Calculated properties

Task: estimate the r²SCAN and r²SCAN+rVV10 result for AsSSe (P21) (remark: signs depend on the cell's orientation).
Answer: electronic part of the linear electro-optic coefficient r22 0.20 pm/V, electronic part of the linear electro-optic coefficient r12 -1.23 pm/V, electronic part of the linear electro-optic coefficient r41 0.87 pm/V, electronic part of the linear electro-optic coefficient r43 -0.45 pm/V, electronic part of the linear electro-optic coefficient r61 -1.41 pm/V and electronic part of the linear electro-optic coefficient r52 0.76 pm/V

Q: What does DFT (r2SCAN) give for GeIn2MgN4 (I-42m) (remark: signs depend on the cell's orientation)?
A: The electronic part of the linear electro-optic coefficient r63 is 0.08 pm/V and the electronic part of the linear electro-optic coefficient r41 is 0.08 pm/V.

Task: estimate the DFT (r2SCAN) result for La4Bi2O9 (P1) (remark: signs depend on the cell's orientation).
Answer: electronic part of the linear electro-optic coefficient r11 -0.86 pm/V, electronic part of the linear electro-optic coefficient r22 -0.76 pm/V, electronic part of the linear electro-optic coefficient r52 1.10 pm/V, electronic part of the linear electro-optic coefficient r41 1.10 pm/V, electronic part of the linear electro-optic coefficient r21 -0.19 pm/V and electronic part of the linear electro-optic coefficient r61 -0.38 pm/V

Q: What does DFT (r2SCAN) give for genthelvite (Be3O12SSi3Zn4) (remark: signs depend on the cell's orientation)?
A: The electronic part of the linear electro-optic coefficient r41 is -0.08 pm/V.

Task: estimate the r²SCAN and r²SCAN+rVV10 result for ordered Mg0.5Cd0.5Te0.75Se0.25 (C2) (remark: signs depend on the cell's orientation).
Answer: electronic part of the linear electro-optic coefficient r61 2.29 pm/V, electronic part of the linear electro-optic coefficient r32 -2.35 pm/V, electronic part of the linear electro-optic coefficient r43 -2.35 pm/V, electronic part of the linear electro-optic coefficient r12 2.29 pm/V, electronic part of the linear electro-optic coefficient r41 -1.56 pm/V and electronic part of the linear electro-optic coefficient r52 -1.56 pm/V

Q: What does r²SCAN and r²SCAN+rVV10 give for C4H8ClLiO2 (P212121) (remark: signs depend on the cell's orientation)?
A: The electronic part of the linear electro-optic coefficient r63 is -0.02 pm/V, the electronic part of the linear electro-optic coefficient r52 is -0.02 pm/V and the electronic part of the linear electro-optic coefficient r41 is -0.02 pm/V.

Task: estimate the r²SCAN and r²SCAN+rVV10 result for Bi3AlS6 (Cmc21) (remark: signs depend on the cell's orientation).
Answer: electronic part of the linear electro-optic coefficient r42 -1.01 pm/V, electronic part of the linear electro-optic coefficient r23 -1.02 pm/V, electronic part of the linear electro-optic coefficient r33 1.24 pm/V, electronic part of the linear electro-optic coefficient r51 -0.84 pm/V and electronic part of the linear electro-optic coefficient r13 -0.80 pm/V

Q: What does DFT (r2SCAN) give for γ-silver sulfoiodide (remark: signs depend on the cell's orientation)?
A: The electronic part of the linear electro-optic coefficient r11 is -1.17 pm/V, the electronic part of the linear electro-optic coefficient r33 is -2.35 pm/V, the electronic part of the linear electro-optic coefficient r51 is -0.23 pm/V, the electronic part of the linear electro-optic coefficient r22 is -0.07 pm/V, the electronic part of the linear electro-optic coefficient r13 is -0.23 pm/V and the electronic part of the linear electro-optic coefficient r41 is 0.00 pm/V.